[DFT-r2SCAN] Yb2Zr4Nb4C9 (space group R-3m): D_calc = 7.82 g/cm3, energy relative to competing phases = 6 meV/atom, cohesive energy of the solid = 7.11 eV/atom, D(E_F) = 0.41 per eV per atom
[DFT-r2SCAN] Cs2Ge2O15Rb2Si2Ta2 (space group C2, No. 5): D_calc = 4.89 g/cm3, cohesive energy of the solid = 5.69 eV/atom
[r2SCAN+rVV10] Hg10PbS8Se4Tc (space group P1, No. 1): D_calc = 8.32 g/cm3, cohesive energy of the solid = 2.38 eV/atom
[DFT-r2SCAN] Mg2In4SeS7 (space group Cm): D_calc = 4.25 g/cm3, energy relative to competing phases = 14 meV/atom, cohesive energy of the solid = 3.61 eV/atom